Calculated properties

Formula  Symmetry  Case  Method  Remark  Result
spinel cadmium chromite  Fd-3m  point defect Al_Cd, sublattice concentration 1/4  DFT-PBEsol  -  energy of substitution -2.45 eV
IrCu2Al3  Cmmm  -  DFT-PBEsol  without LO-TO splitting  highest Γ-point phonon frequency 352 1/cm